crystal, symmetry, system, theory, remark, result, experiment
Cu₂GeS₂Se, No. 44, -, r2SCAN, -, V/N 19.4 Å³ per atom, -
Zr5Ga2C3, R-3m, -, r2SCAN, -, elongation ratio of the Wulff shape 1.14; particle flatness (Wulff model) 1; relative area of the most exposed facet family in the Wulff construction 44 %; ⟨γ⟩_Wulff 1.931 J/m^2; formation energy of a 5 nm nanoparticle -0.627 eV/atom; equilibrium morphology sphericity 0.92, -
clinopyroxene FeMgO₆Si₂, No. 15, -, r2SCAN, -, enthalpy of formation -2.68 eV/atom, "FeMgO6Si2 (hypersthene, Pbca): formation enthalpy -658.6 kcal/mol"
BiInO₄, No. 65, -, r2SCAN, -, energy cost of the most favourable interchange of two atoms of different species 0.68 eV, -
Se₃₆SnW₁₇, No. 187, -, r²SCAN+rVV10, the magnetic order is undecided, max. atomic moment 0.18 μB; net magnetization 0.02 T; FM stabilisation energy against the most favourable competing order 0.0 meV per magnetic atom, -
Ca₆OSi₂, No. 14, -, r²SCAN+rVV10, -, enthalpy of formation -1.05 eV/atom, -
Ag3Ge5P6, I-43m, interstitial H, a hydrogen-like model (on r²SCAN's band mass), a hydrogen-like estimate, "HSE06 donor ionization energy 0.01 eV; HSE06 ionization energy of the deepest defect level, measured from the nearer band edge 0.01 eV", -
Ge₄SeSnTe₄, No. 160, Na substituting for Sn (NaSn), "the study of a defect (r²SCAN, against HSE06's band edges)", -, "defect formation energy (DFE) with E_F at the center of the band gap, under defect-favoring growth conditions -0.14 eV", -
Mg₃O₄V, No. 13, -, r²SCAN+U, -, energy to create one oxygen vacancy on a crystal facet 6.18 eV, -
CsIO₆Sb₄, No. 191, -, r²SCAN+rVV10, -, magnetization M 0.00 μB per atom, -
MgNi2Sb, Fm-3m, -, r²SCAN+rVV10, -, ρ 7.75 g cm⁻³; decomposition energy (negative if stable) 116 meV atom⁻¹; E_coh per atom 3.82 eV/atom; total density of states (TDOS) at E_F 0.38 per eV per atom, -
FeCo3Ge, R-3m, -, r2SCAN, -, ρ 8.91 g cm⁻³; decomposition energy (negative if stable) 30 meV atom⁻¹; E_coh per atom 4.68 eV/atom; total density of states (TDOS) at E_F 0.35 per eV per atom, -
orthorhombic CaO₃Ti, No. 62, -, HSE06, -, calculated band-gap energy 3.92 eV, "band gap 3.49 eV (perovskite, commercial sample)"
Ba16ThTi7Se32, Cm, -, HSEsol, -, calculated band-gap energy 2.43 eV, -
BiInPd₆, No. 123, (111) surface plane, r2SCAN, -, electron work function 4.46 eV, -
CsBO2, R-3c, -, HSE06, -, calculated minimum direct band gap 5.50 eV, -
As₂Ho₂Ni, No. 194, -, RPBE, −2.34 eV and −2.54 eV on other faces, RPBE adsorption energy of O -1.56 eV, -
Al₃N₂Sc₉, No. 164, -, r2SCAN, the magnetic order is undecided, max. atomic moment 0.11 μB; net magnetization 0.08 T; absolute DOS spin polarization at E_F 37 %; FM stabilisation energy against the most favourable competing order 4 meV per magnetic atom, -
pyrochlore Ce₂La₂O₇, -, -, HSE06, -, magnetization M 0.00 μB per atom, -
BiBrO₃Ti, No. 62, -, HSE06, -, V/N 18.5 Å³ per atom, -
BMgRu, No. 70, (111) surface plane, the study of adsorption in HSE06+D4 (starting from r²SCAN's structures), on one of two sides that nearly tie, E_ads(H) from HSE06+D4 -1.22 eV, -
inverse spinel O₄SnZn₂, No. 74, -, r2SCAN, -, ρ 6.42 g cm⁻³; decomposition energy (negative if stable) 19 meV atom⁻¹; E_coh per atom 4.23 eV/atom, "O4SnZn2 (spinel, Fd-3m): density 6.393 g/cm³ (X-ray density)"
Ca3Zr2O7, Cmc21, (100) surface, r²SCAN+rVV10, -, semilocal ionisation potential IP = E_vac − E_V 5.04 eV; semi-local DFT electron affinity (EA) 0.47 eV, -
Ca₂O₈V₃, No. 12, "(100) surface plane, against: GaAs", r²SCAN+rVV10, -, semilocal ionisation potential IP = E_vac − E_V 1.89 eV; semi-local DFT electron affinity (EA) 1.54 eV, -